Relaxed structures from a DFT study of Ni on In's site in InAlP2 (P-4m2)

They can include metastable forms and reference structures, such as a clean host or a free molecule. Learned potentials proposed many of the starting structures, and made any amorphous part.

A periodic cell (Al12In11NiP24, charge -3), relaxed in DD-RSH-CAM with forces of up to 0.11 eV/Å left:
48
Lattice="-4.0164 -8.0328 -5.6938 4.0164 -8.0328 5.6938 -8.0328 4.0164 5.6938" pbc="T T T"
Al -2.12 -10.039 -2.915
Al -5.915 -6.004 -2.93
Al -2.12 -5.993 -2.925
P -1.975 -12.049 -1.573
P -6.028 -8.014 -1.582
P -2.017 -8.013 -1.593
P -6.035 -4.007 -1.563
P -1.981 -3.983 -1.575
In -8.166 -4.001 -0.111
In -3.98 -12.063 -0.009
In -4.018 -8.034 -0.022
In -0.027 -8.018 -0.006
In -4.002 -3.976 -0.029
In -0.006 -12.149 0.086
In -0.014 -3.879 0.082
P 0 -14.3 1.383
P 0 -1.733 1.389
P -8.069 -5.987 1.533
P -4.026 -6.007 1.541
P 0.009 -6.005 1.548
P -8.06 -2.023 1.542
P -3.999 -1.971 1.547
P -4.025 -10.039 1.555
P 0.017 -10.025 1.555
Al -1.996 -10.026 2.842
Al -6.058 -6.028 2.832
Al -1.998 -6.025 2.842
Al -6.033 -1.972 2.823
Al -1.902 -1.984 2.767
Al -6.04 -10.135 2.913
Al 2.014 -9.915 2.929
Al 2.007 -6.113 2.925
P -6.054 -8.04 4.131
P -6.03 -4 4.124
P -1.999 -3.999 4.123
P -6.057 0.036 4.13
P -1.995 -8.021 4.159
P -6.299 -12.046 4.278
P 2.285 -8.011 4.302
In 0.145 -8.004 5.619
Ni -8.02 -12.04 5.692
In -4.032 -8.024 5.699
In -4.006 -4.001 5.699
In -4.028 0.017 5.679
P -4.021 -6.01 7.257
P 0.018 -6.029 7.255
P -4.025 -1.989 7.255
Al -2.001 -5.913 8.59

A periodic cell (Al12In11NiP24, charge -3, net moment 2 μB), relaxed in DD-RSH-CAM:
48
Lattice="-4.0164 -8.0328 -5.6938 4.0164 -8.0328 5.6938 -8.0328 4.0164 5.6938" pbc="T T T"
Al -2.078 -10.032 -2.88
Al -5.956 -6.008 -2.895
Al -2.073 -5.995 -2.883
P -1.992 -12.049 -1.576
P -6.034 -8.012 -1.565
P -2.01 -8.013 -1.57
P -6.041 -4.009 -1.563
P -2.003 -3.986 -1.565
In -8.123 -4 -0.063
In -3.994 -12.057 -0.009
In -0.005 -12.139 0.044
In -8.044 -8.01 -0.004
In -4.019 -8.023 -0.012
In -0.014 -8.017 0.003
In -4.018 -3.983 -0.012
In -0.015 -3.896 0.051
P 0.009 -14.209 1.473
P -4.017 -10.033 1.546
P 0.01 -10.049 1.535
P -8.057 -5.992 1.549
P 0.007 -5.987 1.541
P -8.05 -2.005 1.545
P -0.005 -1.826 1.483
P -4.022 -6.005 1.552
P -4.013 -1.978 1.558
Al -1.998 -10.033 2.835
Al -6.045 -6.02 2.841
Al -1.999 -6.019 2.843
Al -6.036 -1.976 2.837
Al -1.948 -1.988 2.808
Al -6.024 -10.093 2.869
Al 2.002 -9.963 2.877
Al 2.003 -6.079 2.879
P -6.037 -8.037 4.125
P -1.99 -8.027 4.142
P -6.027 -3.998 4.13
P -2.002 -3.999 4.124
P -6.046 0.036 4.132
P -6.164 -12.034 4.193
P 2.149 -8.024 4.204
In 0.098 -8.013 5.647
In -4.018 -8.02 5.687
In -4.006 -4.002 5.692
P -4.017 -6.009 7.247
P 0.012 -6.026 7.25
P -4.023 -1.992 7.246
Al -1.997 -5.945 8.56
Ni -4.012 -4.009 11.339

A periodic cell (Al12In11NiP24, charge +3), relaxed in DD-RSH-CAM with forces of up to 0.12 eV/Å left:
48
Lattice="-4.0164 -8.0328 -5.6938 4.0164 -8.0328 5.6938 -8.0328 4.0164 5.6938" pbc="T T T"
P -4.038 -9.066 -3.788
P -4.04 -6.941 -3.763
Al -6.194 -6.113 -2.785
P -2.071 -11.989 -1.621
P -6.072 -4.072 -1.597
P -2.114 -4.077 -1.639
P -6.121 -8.024 -1.396
P -1.945 -8.017 -1.339
In -8.176 -4.038 -0.086
In -4.022 -12.025 0.018
In -4.081 -4.051 0.001
In -4.053 -8.037 0.088
P -8.035 -2.05 1.486
P -4.034 -1.999 1.488
P -4.03 -10.066 1.597
P -8.045 -5.966 1.554
P -4.004 -6.011 1.576
P 0.053 -5.974 1.643
P 0.031 -10.1 1.654
Al -6.075 -10.068 2.806
Al -6.011 -5.997 2.827
Al -6.028 -2.036 2.79
Al -2.036 -10.061 2.865
Al -2.008 -6.004 2.859
Al -9.947 -5.869 2.913
Al -9.933 -2.138 2.881
Al -2.157 -1.905 2.899
P -6.253 -12.093 4.083
P -5.947 -8.054 4.075
P 2.254 -8.062 4.136
P -1.919 -8.037 4.105
P -6.031 -4.008 4.126
P -1.945 -3.957 4.074
P -6.001 0.008 4.065
In -8 -7.632 5.391
In -8.06 -0.394 5.385
In 0.141 -8.045 5.624
In -3.982 -4.002 5.602
In -3.94 -8.062 5.654
In -7.927 -4.018 5.813
In -4.128 0.031 5.778
P -4.012 -6.029 7.126
P -0.03 -6.052 7.188
P -4.013 -2.029 7.195
Al -2.067 -6.035 8.441
Al -5.913 -6.05 8.506
Al -5.915 -2.006 8.545
Ni -3.982 -3.965 11.209

A periodic cell (Al12In11NiP24, charge +3), relaxed in DD-RSH-CAM with forces of up to 0.10 eV/Å left:
48
Lattice="-4.0164 -8.0328 -5.6938 4.0164 -8.0328 5.6938 -8.0328 4.0164 5.6938" pbc="T T T"
P -4.067 -9.085 -3.822
P -4.067 -6.905 -3.772
Al -1.965 -9.868 -2.782
Al -6.166 -6.137 -2.759
P -2.13 -4.072 -1.658
P -2.082 -11.993 -1.634
P -6.049 -4.065 -1.598
P -6.15 -8.028 -1.365
P -1.94 -8.005 -1.345
In -4.017 -12.03 0.014
In -8.081 -4.043 -0.028
In -4.064 -4.044 0.021
In -4.05 -8.023 0.062
P -8.04 -2.037 1.507
P -4.036 -2.007 1.515
P 0.032 -10.103 1.63
P -4.006 -10.049 1.564
P -8.066 -5.982 1.582
P -4.018 -6.017 1.579
P 0.03 -5.962 1.63
Al -6.037 -10.05 2.78
Al -6.022 -6 2.838
Al -6.032 -2.049 2.811
Al -2.027 -10.063 2.857
Al -2.019 -5.997 2.861
Al -9.971 -2.146 2.87
Al -2.137 -1.886 2.917
P -6.052 -12.103 3.989
P -5.958 -8.06 4.084
P 2.137 -8.058 4.118
P -1.94 -8.039 4.1
P -6.032 -4.018 4.147
P -1.947 -3.956 4.083
P -6.008 -0.007 4.082
Ni -7.915 -11.916 5.411
In -8.025 -7.678 5.4
In -8.086 -0.38 5.38
In -3.978 -4 5.617
In -3.955 -8.06 5.661
In 0.086 -8.055 5.66
In -7.937 -4.013 5.816
In -4.145 0.013 5.811
P -3.994 -6.031 7.145
P 0.005 -6.052 7.185
P -4.02 -2.042 7.225
Al -2.023 -6.079 8.428
Al -5.923 -6.044 8.504
Al -5.952 -2.009 8.543

A periodic cell (Al12In11NiP24, charge +3, net moment 2 μB), relaxed in DD-RSH-CAM:
48
Lattice="-4.0164 -8.0328 -5.6938 4.0164 -8.0328 5.6938 -8.0328 4.0164 5.6938" pbc="T T T"
Ni -4.02 -8.038 -5.616
Al -2.027 -10.026 -2.833
Al -6.017 -6.034 -2.846
Al -2.041 -6.04 -2.832
P -1.98 -12.042 -1.553
P -6.033 -8.033 -1.554
P -2.036 -4.025 -1.552
P -2.004 -8.036 -1.529
P -6.097 -4.034 -1.543
In -4.028 -8.038 -0.024
In -8.157 -4.021 -0.044
In -4.058 -4.018 -0.027
P -0.008 -14.114 1.535
P -0.002 -1.956 1.538
P -4.005 -10.056 1.604
P 0.021 -10.054 1.574
P -8.051 -6.03 1.567
P -3.998 -6.027 1.59
P 0.036 -6.013 1.57
P -8.063 -2.011 1.557
P -4.019 -2.008 1.574
Al -6.047 -10.052 2.847
Al -6.022 -6.022 2.846
Al -6.044 -2.013 2.838
Al -1.995 -1.998 2.844
Al -1.975 -10.057 2.865
Al -1.962 -6.01 2.854
P -6.005 -8.042 4.117
P -1.921 -8.032 4.129
P -6.035 -4.016 4.124
P -1.996 -4.001 4.134
P -6.057 0.009 4.105
P -6.241 -12.053 4.153
P 2.198 -8.03 4.152
In -3.97 -8.05 5.621
In -4.022 -4.009 5.633
In -4.047 0.019 5.619
In -7.996 -8.052 5.675
In 0.116 -8.03 5.677
In -8.022 -4.018 5.694
In 0.017 -4.014 5.654
In -8.044 0.02 5.668
P -4.027 -6.039 7.215
P -4.006 -1.985 7.226
P -0.006 -6.011 7.279
Al -2.056 -6.015 8.525
Al -5.98 -1.996 8.548
Al -6 -6.034 8.551

A periodic cell (Al12In11NiP24, charge +1), relaxed in DD-RSH-CAM:
48
Lattice="-4.0164 -8.0328 -5.6938 4.0164 -8.0328 5.6938 -8.0328 4.0164 5.6938" pbc="T T T"
P -4.025 -6.2 -4.121
Al -6.046 -6.065 -2.812
Al -2 -6.036 -2.81
P -1.973 -12.022 -1.546
P -6.024 -8.037 -1.507
P -1.993 -8.013 -1.489
P -6.078 -4.046 -1.536
P -2.03 -4 -1.53
In -3.976 -12.052 0.018
In -8.162 -4.037 0.001
In -4.052 -4.021 0.029
In -4.015 -8.044 0.053
P -8.055 -2.017 1.539
P 0.023 -1.796 1.542
P -4.006 -10.069 1.598
P 0.031 -10.078 1.568
P -8.03 -6.022 1.567
P -3.989 -6.026 1.585
P 0.064 -5.968 1.586
P -4.003 -2.002 1.565
Al -6.048 -10.06 2.848
Al -6.036 -2.021 2.835
Al -1.986 -10.072 2.861
Al -10.013 -5.966 2.876
Al -6.01 -6.031 2.858
Al -1.96 -6.015 2.86
Al -1.994 -1.974 2.865
P -5.999 -8.055 4.136
P -1.905 -8.05 4.133
P -6.022 -4.018 4.135
P -1.952 -4.003 4.131
P -6.045 -0.002 4.121
P -6.241 -12.082 4.153
P 2.241 -8.017 4.173
Ni -8.015 -12.006 5.707
In -7.988 -8.123 5.713
In -3.957 -8.058 5.664
In 0.14 -8.044 5.698
In -7.996 -4.001 5.723
In -3.991 -4.015 5.656
In -4.047 0.018 5.689
In -8.028 0.124 5.688
P -4.014 -6.036 7.196
P -3.991 -2.004 7.209
P 0.008 -6.035 7.253
Al -5.977 -6.018 8.538
Al -2.041 -6.038 8.512
Al -5.936 -1.973 8.548

A periodic cell (Al12In11NiP24, charge +1), relaxed in DD-RSH-CAM:
48
Lattice="-4.0164 -8.0328 -5.6938 4.0164 -8.0328 5.6938 -8.0328 4.0164 5.6938" pbc="T T T"
Al -2.006 -10.021 -2.842
Al -6.055 -6.022 -2.797
Al -1.992 -6.038 -2.808
P -1.989 -12.052 -1.551
P -6.02 -8.024 -1.526
P -2.003 -8.039 -1.517
P -6.083 -4.011 -1.516
P -2.018 -4.025 -1.525
In -3.987 -12.052 0.015
In -4.016 -8.039 0.035
In -8.123 -4.024 0.031
In -4.038 -4.017 0.031
P 0.006 -1.86 1.517
P -0.012 -14.113 1.618
P -3.993 -10.056 1.581
P 0.04 -10.065 1.591
P -8.036 -6.034 1.567
P -3.996 -6.026 1.575
P 0.04 -5.993 1.572
P -8.047 -2.004 1.553
P -4.007 -2.008 1.568
Al -6.028 -10.061 2.837
Al -6.03 -2.023 2.843
Al -1.987 -10.052 2.87
Al -6.011 -6.029 2.853
Al -1.974 -6.01 2.859
Al -1.989 -1.977 2.853
P -6.165 -12.083 4.125
P -5.996 -8.056 4.132
P -1.918 -8.032 4.139
P -6.016 -4.024 4.14
P -1.961 -3.997 4.131
P -6.032 -0.013 4.125
P 2.181 -8.051 4.162
Ni -7.987 -11.946 5.719
In -8 -8.068 5.68
In -3.964 -8.046 5.672
In 0.112 -8.044 5.718
In -8.012 -4.017 5.7
In -3.989 -4.014 5.668
In -4.031 0.009 5.691
In -8.019 0.07 5.692
P -4.003 -6.036 7.207
P -3.995 -2.008 7.218
P 0.007 -6.029 7.255
Al -2.028 -6.053 8.52
Al -5.96 -2.013 8.544
Al -5.961 -6.05 8.555

A periodic cell (Al12In11NiP24, net moment 3 μB), relaxed in DD-RSH-CAM:
48
Lattice="-4.0164 -8.0328 -5.6938 4.0164 -8.0328 5.6938 -8.0328 4.0164 5.6938" pbc="T T T"
Al -6.031 -6.035 -2.835
P -2.016 -12.059 -1.577
P -6.04 -4.022 -1.551
P -2.02 -4.004 -1.557
P -6.034 -8.033 -1.538
P -2.007 -8.036 -1.534
In -4.024 -8.037 0.015
In -8.099 -4.022 -0.034
In -4.029 -4.014 0.007
P -0.001 -10.077 1.548
P -8.031 -2.022 1.546
P -4.019 -1.997 1.547
P 0.004 -1.862 1.511
P 0.016 -14.145 1.584
P -4.026 -10.054 1.556
P -8.036 -6.017 1.551
P -4.018 -6.024 1.559
P 0.011 -5.988 1.551
Al -2.018 -10.053 2.845
Al -10.044 -6.004 2.832
Al -6.031 -6.037 2.845
Al -2.005 -6.019 2.845
Al -6.027 -2.008 2.84
Al -2.001 -1.979 2.828
Al -6.03 -10.105 2.868
Al -10.016 -2.015 2.865
P -6.012 -8.062 4.124
P -1.986 -8.036 4.127
P -6.017 -4.022 4.13
P -1.989 -3.999 4.118
P -6.021 0.011 4.125
P -6.147 -12.072 4.199
P 2.088 -8.057 4.154
Ni 3.976 -7.961 5.645
In -8.027 -8.093 5.656
In -4.002 -8.043 5.688
In 0.052 -8.033 5.664
In -8.018 -4.015 5.69
In -4.001 -4.016 5.681
In 0.008 -4.027 5.696
In -4.03 -0.002 5.706
In -8.028 0.077 5.668
P -4.005 -6.029 7.23
P 0.004 -6.035 7.245
P -4.01 -2.017 7.242
Al -6.009 -6.013 8.53
Al -2.008 -5.992 8.548
Al -6.009 -2.049 8.544

A periodic cell (Al12In11NiP24, net moment 3 μB), relaxed in DD-RSH-CAM with forces of up to 0.11 eV/Å left:
48
Lattice="-4.0164 -8.0328 -5.6938 4.0164 -8.0328 5.6938 -8.0328 4.0164 5.6938" pbc="T T T"
Al -6.03 -6.033 -2.855
P -2.014 -12.055 -1.567
P -6.041 -4.025 -1.558
P -2.028 -4.013 -1.571
P -6.035 -8.032 -1.549
P -2.01 -8.033 -1.547
In -4.01 -12.054 0.007
In -4.025 -8.038 0.007
In -8.097 -4.016 -0.041
In -4.03 -4.011 0
P -0.003 -14.138 1.531
P -8.033 -6.013 1.545
P -4.016 -6.021 1.55
P -8.037 -2.016 1.541
P -4.02 -1.998 1.544
P 0 -1.941 1.539
P 0.008 -10.062 1.557
P -4.022 -10.047 1.559
P 0.013 -6.001 1.558
Al -2.013 -10.048 2.847
Al -10.033 -6.014 2.838
Al -6.026 -6.028 2.84
Al -2.009 -6.023 2.845
Al -10.041 -2.019 2.834
Al -6.029 -2.004 2.833
Al -2.016 -1.995 2.84
Al -6.032 -10.084 2.865
P -6.009 -8.046 4.125
P -1.983 -8.034 4.134
P -6.017 -4.014 4.13
P -1.998 -4.01 4.13
P -6.022 0.012 4.121
P -6.152 -12.053 4.195
P 2.127 -8.034 4.194
In -8.022 -8.072 5.658
In -4 -8.033 5.691
In 0.062 -8.028 5.664
In -8.023 -4.017 5.682
In -4.009 -4.014 5.691
In -8.036 0.035 5.65
In -4.028 0.002 5.7
P -4.014 -6.024 7.238
P -0.007 -6.032 7.245
P -4.012 -2.007 7.242
Al -6.006 -5.991 8.555
Al -2.016 -5.983 8.551
Al -6.001 -2.043 8.556
Ni -4.018 -4.021 11.381
